Computed values

glassy Si0.588C0.3N0.113:H (20 at.% H, density 2.369 g/cm³) by r2SCAN with HSE06's shift (remark: a learned potential made the glass; this method failed a lab check: refractive index) => refractive index n at λ = 633 nm 2.723
amorphous cobalt-tungsten-boron (66 at.% Co, 12 at.% W and 22 at.% B) by r2SCAN (remark: a learned potential made the glass) => vibrational specific heat (harmonic, T = 100 K) 0.177 kJ/(kg K), vibrational specific heat (harmonic, T = 150 K) 0.248 kJ/(kg K), vibrational specific heat (harmonic, T = 200 K) 0.292 kJ/(kg K), vibrational specific heat (harmonic, T = 250 K) 0.320 kJ/(kg K), vibrational specific heat (harmonic, T = 300 K) 0.338 kJ/(kg K), vibrational specific heat (harmonic, T = 400 K) 0.360 kJ/(kg K)
glassy Si-Li-O (cation ratio Si:Li = 68:32) by r2SCAN with HSE06's shift (remark: a learned potential made the glass) => calculated Tauc bandgap E_g 6.808 eV, refractive index n at λ = 633 nm 1.516
glassy antimony-tellurium (34 at.% Sb and 66 at.% Te) by r2SCAN+rVV10 (remark: a learned potential made the glass) => mass density ρ_m 5.916 g/cm³, Young's modulus E 22.355 GPa, mean coordination number ⟨r⟩ 2.583, average distance between bonded atoms 2.900 Å, formation energy relative to the pure elements 0.009 eV per atom
glassy As2Te3 by r2SCAN+rVV10 (remark: a learned potential made the glass; this method failed its lab check; its conductivities tend to be low) => harmonic (Allen-Feldman) thermal conductivity at 100 K 0.122 W/(m·K), harmonic (Allen-Feldman) thermal conductivity at 150 K 0.127 W/(m·K), harmonic (Allen-Feldman) thermal conductivity at 200 K 0.128 W/(m·K), harmonic (Allen-Feldman) thermal conductivity at 250 K 0.129 W/(m·K), harmonic (Allen-Feldman) thermal conductivity at 400 K 0.130 W/(m·K), harmonic (Allen-Feldman) thermal conductivity at 500 K 0.130 W/(m·K)
glassy ITZO (Zn:In:Sn = 63:26:11) by r2SCAN+rVV10 (remark: a learned potential made the glass; this method failed its lab check; its conductivities tend to be low) => k_AF (T = 300 K) 0.809 W/(m·K), thermal diffusivity a (T = 300 K) 0.303 mm²/s
amorphous As30Se45Te25 by r2SCAN with HSE06's shift (remark: a learned potential made the glass; this method failed a lab check: Tauc gap, between like materials) => calculated Tauc bandgap E_g 1.128 eV
glassy gallium-selenium (17 at.% Ga and 83 at.% Se) by r2SCAN+rVV10 (remark: a learned potential made the glass) => dens. 4.44 g/cm³
glassy antimony-tellurium-selenium (24 at.% Sb, 39 at.% Te and 37 at.% Se) by r2SCAN+rVV10 (remark: a learned potential made the glass) => vibrational specific heat (harmonic, T = 500 K) 0.228 kJ/(kg K), vibrational specific heat (harmonic, T = 600 K) 0.229 kJ/(kg K)
glassy indium-selenium-sulfur (16 at.% In, 73 at.% Se and 11 at.% S) by r2SCAN+rVV10 (remark: a learned potential made the glass; this method failed its lab check; its conductivities tend to be low) => k_AF (T = 300 K) 0.151 W/(m·K), thermal diffusivity a (T = 300 K) 0.111 mm²/s
glassy Si32.4Al9.1O18.7N39.8 by r2SCAN+rVV10 (remark: a learned potential made the glass; this method failed its lab check; its conductivities tend to be low) => harmonic (Allen-Feldman) thermal conductivity at 600 K 1.62 W/(m·K)
glassy Hf-Al-Si-Ti-O (cation ratio Hf:Al:Si:Ti = 55:25:13:7) by r2SCAN+rVV10 (remark: a learned potential made the glass) => vibrational specific heat (harmonic, T = 100 K) 0.136 kJ/(kg K), vibrational specific heat (harmonic, T = 150 K) 0.210 kJ/(kg K), vibrational specific heat (harmonic, T = 200 K) 0.272 kJ/(kg K), vibrational specific heat (harmonic, T = 250 K) 0.320 kJ/(kg K), vibrational specific heat (harmonic, T = 300 K) 0.357 kJ/(kg K), vibrational specific heat (harmonic, T = 400 K) 0.406 kJ/(kg K)